Calculated properties

Formula & Case & Method & Remark & Result \\
\hline
α-cristobalite SiO2(101) with 4.9 single silanols per nm² & O atom (in Cl3H3HfO4Ta; bonded to H and Ta) of the adsorbed product of the step Ta-O-H* + HfCl4 → Ta-O-HfCl3* + HCl (earlier: TaCl5 binds at O-H and loses Cl as HCl, then H2O replaces the grafted group's Cl with OH, releasing HCl (four times)), coverage 0.61 per nm² & r²SCAN ΔSCF on r²SCAN+rVV10 geometries & its lab check passed, but had no case like this; the product may have lower forms & oxygen 1s ionisation energy referred to the adsorbate-free surface's vacuum level after calibration against a single measured line 538.53 eV; oxygen 1s core-electron binding energy shift (ΔCEBE) from the same level in the substrate 0.56 eV; initial-state term of ΔEB(O 1s) relative to the substrate line 0.72 eV; O 1s core-level shift from the substrate line (final-state part only) -0.16 eV \\
amorphous Al2O3 with 7.2 OH groups/nm² & O atom (bonded to H and Si, and to Al of the surface) of intact adsorbed SiMe3(OH), adsorbed at a surface density of 0.90 × 10¹⁴ per cm² & PBEsol ΔSCF on r²SCAN+rVV10 geometries & its lab check passed, but had no case like this; one small patch, and a learned potential made the glass; the surface is metastable, as it has a lower form & oxygen 1s ionisation energy referred to the adsorbate-free surface's vacuum level after calibration against a single measured line 538.98 eV; oxygen 1s core-electron binding energy shift (ΔCEBE) from the same level in the substrate 2.94 eV \\
amorphous HfO2 with 6.7 OH groups/nm² & surface O atom (bonded to H and Hf, and to Hf of the adsorbate; level with the adsorbate-free surface's top heavy atom; one of 2 alike) beside intact adsorbed HfCl4, adsorbed at a surface density of 0.84 × 10¹⁴ per cm² & HSE06 ΔSCF on r²SCAN+rVV10 geometries & its lab check passed, but had no case like this; one small patch, and a learned potential made the glass & oxygen 1s ionisation energy referred to the adsorbate-free surface's vacuum level after calibration against a single measured line 536.60 eV; oxygen 1s core-electron binding energy shift (ΔCEBE) from the same level in the substrate 2.25 eV \\
Mo(110)-(2×1) with 0.5 ML of O in threefold hollow sites & surface O atom (bonded to H and 3 Mo; donating an H bond to O; 0.2 Å above the adsorbate-free surface's top heavy atom) beside reacted MeSO3H (split into CH3O3S (on Mo) and H (on O)), adsorbed at a surface density of 0.89 × 10¹⁴ per cm² & RPBE ΔSCF on r²SCAN+rVV10 geometries & its lab check passed, but had no case like this; other products may be lower & O 1s core-electron binding energy (CEBE) from EF on a scale anchored to one measured line 532.13 eV \\
amorphous InGaZnO4 with 6.9 OH groups/nm² & surface O atom (bonded to H and Ga, and to Mo of the adsorbate; 0.4 Å below the adsorbate-free surface's top heavy atom) beside the adsorbed product of the step O-H* + MoO2Cl2 → O-MoO2Cl* + HCl, adsorbed at a surface density of 0.86 × 10¹⁴ per cm² & HSE06 ΔSCF on r²SCAN+rVV10 geometries & its lab check passed, but had no case like this; one small patch, and a learned potential made the glass; the surface is metastable, as it has a lower form; the product may have lower forms & oxygen 1s ionisation energy referred to the adsorbate-free surface's vacuum level after calibration against a single measured line 537.22 eV; oxygen 1s core-electron binding energy shift (ΔCEBE) from the same level in the substrate 2.68 eV \\
bare monoclinic ZrO2(-111) & surface O atom (bonded to 3 Zr, and to Zr of the adsorbate; 0.5 Å below the adsorbate-free surface's top heavy atom; one of 2 alike) beside reacted Zr(NMe2)4 (split into C6H18N3Zr (on O and Zr) and C2H6N (on Zr)), coverage 0.75 per nm² & r²SCAN ΔSCF on r²SCAN+rVV10 geometries & its lab check passed, but had no case like this; other products may be lower & oxygen 1s ionisation energy referred to the adsorbate-free surface's vacuum level after calibration against a single measured line 535.07 eV; oxygen 1s core-electron binding energy shift (ΔCEBE) from the same level in the substrate -0.08 eV; initial-state term of ΔEB(O 1s) relative to the substrate line -0.02 eV; O 1s core-level shift from the substrate line (final-state part only) -0.06 eV \\
m-phase HfO2(010) film between TiN(001) contacts & O atom (bonded to 2 Hf at 1.95 to 1.97 Å with an angle of 108°; 2.7 Å from the defect's centre; 4.3 Å into the monoclinic HfO2(010) from the electrode's outer plane) at interstitial O (2.1 Å into the monoclinic HfO2(010) from the electrode's outer plane) in a stack & r²SCAN ΔSCF & atoms' shifts narrowly missed their lab check; one small model of the interface; the stack has a lower, rebuilt form; includes a wider rearrangement of the stack; atoms move off their sites; the oxide's binding energies are probably too high & BE(O 1s) from the Fermi level after calibration against a single measured line 530.17 eV \\
Ru(0001) (clean surface) & O atom (in ClMoO2; bonded to Mo, and to Ru of the surface; one of 2 alike) of the adsorbed product of the step MoO2Cl2 → MoO2Cl* + Cl*, adsorbed at a surface density of 0.99 × 10¹⁴ per cm² & PBEsol ΔSCF on r²SCAN+rVV10 geometries & its lab check passed, but had no case like this; the product may have lower forms & O 1s core-electron binding energy (CEBE) from EF on a scale anchored to one measured line 530.20 eV \\
clean (100) surface of TiN & O atom (bonded to C, and to Ti of the surface) of intact adsorbed MeCHO, adsorbed at a surface density of 0.86 × 10¹⁴ per cm² & RPBE ΔSCF on r²SCAN+rVV10 geometries & its lab check passed, but had no case like this & O 1s core-electron binding energy (CEBE) from EF on a scale anchored to one measured line 530.48 eV \\
(111) face of silicon in which each topmost atom carries one OH & surface O atom (bonded to Si, and to Mo of the adsorbate; 0.1 Å below the adsorbate-free surface's top heavy atom) beside the adsorbed product of the step O-H* + MoO2Cl2 → O-MoO2Cl* + HCl, adsorbed at a surface density of 0.87 × 10¹⁴ per cm² & HSE06 ΔSCF on r²SCAN+rVV10 geometries & its lab check passed, but had no case like this; an idealized termination; the product may have lower forms; less sure, as electrons probably drifted into a level that the hole pulls down & oxygen 1s ionisation energy referred to the adsorbate-free surface's vacuum level after calibration against a single measured line 536.52 eV \\